formula; space group; theory; heat of formation [eV per atom]
Y4P4TeSe3; Cm; PET-MAD-S 1.6 (machine-learned potential); -1.55